Compound & Symmetry & Theory & Theoretical largest gap near EF [eV] & Theoretical occupied-unoccupied gap [eV] \\
\hline
monoclinic NaMnO4 & P2_1/c, monoclinic & HISS & 3.674 & 3.674 \\
monoclinic ScInGa2N4 & C2/m, monoclinic & HSE06 & 2.680 & 2.680 \\